Computed values

Within r2SCAN+rVV10, monoclinic (P21/c) ZrO2 with Sc on 6.25% of the cation sites and compensating vacancies on 1.56% of the O sites (clamped to the polar phase's (001) plane at -1% biaxial strain, in its own lowest orientation, one quasi-random Zr30Sc2O63 cell) (remark: not checked against measurements) is found to have a mean static dielectric constant at fixed strain of 18.8, an ε<sub>⊥</sub> at constant strain (long axis ∥ film normal, twofold axis in the film plane) of 16.1, a ⟨ε<sub>∞</sub>⟩ of 4.86, a lowest principal low-frequency permittivity at constant strain, electronic plus ionic of 15.9, an intermediate principal value of the clamped static dielectric tensor of 20.0 and a largest eigenvalue of the static dielectric tensor at fixed strain of 20.6.

A struck Si lattice atom in silicon (space group Fd-3m, No. 227) (bonded to 4 Si, 144-atom cell at 0 K, kicked along [-1 -0.48 0.9], 16° from pointing at a bonded neighbour, on a line that passes 0.7 Å from the Si atom 2.3 Å ahead, one trajectory after a recoil of 14.3 eV) was studied in r2SCAN molecular dynamics, where its instantaneous KE of the primary recoil (t = 3.43 fs) equals 13.28 eV, its instantaneous KE of the primary recoil (t = 5.83 fs) equals 10.98 eV, its instantaneous KE of the primary recoil (t = 8.54 fs) equals 6.98 eV, its instantaneous KE of the primary recoil (t = 12.15 fs) equals 2.73 eV, its instantaneous KE of the primary recoil (t = 17.54 fs) equals 1.82 eV and its instantaneous KE of the primary recoil (t = 25.16 fs) equals 1.68 eV.

An ordered monolayer of the phosphonic acid C4H11O3P (R-PO(OH)2 → RPO3H* + ½ H2, R = butyl) on adsorbate-free Ta(110) surface was studied in BEEF-vdW on rev-vdW-DF2 geometries (remark: not checked against measurements; a small difference, which magnifies errors), where its differential reaction energy per molecule from 3.72 to 4.35 molecules/nm² (negative = favorable) equals -4.0 eV.

an isolated pair of neutral Cu and Kr atoms (lowest electronic state found, relative to the separate atoms) was studied in scalar-relativistic PBE0 (remark: not checked against measurements), where its potential energy of interaction with the atoms 2 Å apart equals 1.284 eV, its potential energy of interaction with the atoms 2.2 Å apart equals 0.575 eV, its potential energy of interaction with the atoms 2.4 Å apart equals 0.285 eV and its potential energy of interaction with the atoms 2.6 Å apart equals 0.154 eV.

the selenium–bromine neutral-atom pair in isolation (lowest electronic state found, positive if the Br end is positive) was studied in scalar-relativistic r2SCAN, where its net electric dipole at a pair distance of 0.7 Å equals 0.80 D, its net electric dipole at a pair distance of 0.8 Å equals 0.89 D, its net electric dipole at a pair distance of 0.9 Å equals 0.96 D, its net electric dipole at a pair distance of 1 Å equals 1.03 D, its net electric dipole at a pair distance of 1.1 Å equals 1.10 D and its net electric dipole at a pair distance of 1.2 Å equals 1.16 D.

Within RPBE//rev-vdW-DF2, BH<sub>3</sub>* + Cl* → BH<sub>2</sub>* + HCl* on Rh(111) (remark: not checked against measurements) is found to have a ΔE<sub>r</sub> (each adsorbed species calculated separately) of 1.12 eV.

HfF<sub>4</sub> adsorbate on a dried a-SiO<sub>2</sub> slab with strained, exposed Si and 1.4 free OH groups/nm² (coverage 0.69 per nm², intact) was studied in r2SCAN+rVV10 (remark: partly dissociated, with a bond stretched by over 18%; one small patch, and a learned potential made the glass; the surface is metastable, as it has a lower form; at best metastable, as a reacted form is lower in r2SCAN+rVV10), where its energy cost of deforming the surface to its adsorbed geometry equals 1.74 eV, its adsorbate deformation energy equals 2.18 eV, its adsorbate-slab interaction energy, excluding deformation energies equals -6.55 eV, its non-local van der Waals contribution to the adsorption energy equals -0.45 eV, its change in zero-point energy upon adsorption equals 0.06 eV and its highest normal-mode wavenumber of the adsorbate in the harmonic approximation equals 740 cm-1.

a freestanding ZrO<sub>2</sub> membrane with (001) faces and 6 cation layers, derived from the polar oIII polymorph (Pca2_1) (polar axis c, with 2 × (O added as a peroxide) on each face per 27 Å² cell, faces named by its polarization as cut) was studied in LDA on r2SCAN+rVV10 geometries (remark: not checked against measurements; the film left that phase as it relaxed, and what it became depends on the search; rough, as the bare film leaves this phase), where its oxygen adsorption energy E<sub>ads</sub> per adatom in the peroxo configuration, with respect to the clean film and O<sub>2</sub> (exothermic if negative) equals -0.328 eV.

Within ωB97M-V/SMD//B3LYP-D4, the transition state in the aqueous cleavage of the Ga-N bond of GaCl2(H2O)-NH2 (a cluster model of GaN) by water (3 further explicit waters, in pure water, hydrolysis; at this point: Ga-N breaks) is found to have a Wiberg bond index (WBI) for the Ga-N bond to the departing group of 0.11, an IAO net charge q(Ga) of the central atom of 1.04 e and a q<sub>IAO</sub>(leaving N) of -0.83 e.

Within DD-r2SCAN, fluorine in an interstitial position (F<sub>i</sub>) in monoclinic hafnium oxide (net spin 1 μB at charge 0 and 0 μB at charge -1, in a metastable form at charge -1) (remark: the host also self-traps holes; such barriers missed their lab check, and real ones can be far lower) is found to have a Marcus activation energy for hole capture by the defect in charge state -1 of 0.03 eV.

CH<sub>3</sub>CCHCCH<sub>3</sub>* → CH<sub>3</sub>CCHCCH<sub>2</sub>* + H* on Al/Rh-terminated RhAl(110) was studied in RPBE//rev-vdW-DF2, where its E<sub>TS</sub> − E<sub>IS</sub>, with the adsorbed reactant as initial state equals 0.79 eV.

Within transition-state theory on rev-vdW-DF2//r2SCAN+rVV10, the reaction [CH3O3S]* + MoO2Cl2 → Cl* + [CH3O3S]MoO2Cl at a full inhibitor layer of methanesulfonic acid (bound by MeSO3H + NH2* → CH3SO3* + NH3; 3.4 per nm²), less one molecule per cell, on amorphous Si<sub>3</sub>N<sub>4</sub> with surface densities of 4.3 NH<sub>2</sub> and 4.3 NH per nm² (1.16 nm² cell, gas at 10 Pa) (remark: not checked against measurements; its edge-sharing tetrahedra may be unusually reactive; one patch of a glass that a learned potential made; the slab has a lower form; with estimated vibrations) is found to have a lg(k/s⁻¹) for the reaction starting from the adsorbed state, 400 °C of -4.7.

Within GGA-PBEsol, polar orthorhombic (Pca21) ZrO2 with Ba on 3.12% of the cation sites and compensating vacancies on 1.56% of the O sites (clamped to the polar phase's (111) plane at 0% biaxial strain, in its own lowest orientation, one quasi-random Zr31BaO63 cell) (remark: not checked against measurements) is found to have a computed energy gap (counting any defect levels) of 3.7 eV.

Within LC-ωPBE-D3(BJ)/SMD//B3LYP-D4, the aqueous Si–O cleavage reaction between NH<sub>2</sub>OH (reacting at its O site) and Si(OH)<sub>2</sub>F-OSi(OH)<sub>3</sub> (a molecular model of SiO<sub>2</sub>) (3 further explicit waters, etchant at 1 mol/L, associative path) (remark: this method missed its lab check; the change with temperature is unreliable) is found to have a per-bond log10 TST rate (rate in s⁻¹) for 1 M etchant at T = 80 °C of -0.2.

Within ωB97M-V/SMD//B3LYP-D4, the fifth intermediate in the aqueous cleavage of the Si-N bond of Si(NH2)3-N(CH3)2 (a cluster model of SiCN) by water (helped by H3PO4) (3 further explicit waters, etchant at 1 mol/L, associative path; at this point: adduct) is found to have a Wiberg bond index (WBI) for the Si-N bond to the departing group of 0.42, an IAO net charge q(Si) of the central atom of 1.72 e, a q<sub>IAO</sub>(leaving N) of -0.48 e and a Si–O Wiberg index for the newly created bond of 0.68.

Within RPBE//rev-vdW-DF2, the reaction MoBr4* → MoBr3* + Br* on Mo(110) precovered with 5.3 Br per nm² (1.12 nm² cell) (remark: this method puts whole depositions too far uphill; it may split as it lands; the layer rearranges into a higher form than its reference, and a lower one may exist) is found to have a ΔE<sub>r</sub> (each adsorbed species calculated separately) of -1.00 eV.